First-principles data

Compound & Symmetry & Method & E$_f$ [eV per atom] \\
\hline
Co$_2$CuNi$_2$Al$_5$ & Amm2 & PET-OMat-S (machine-learned potential) & -0.55 \\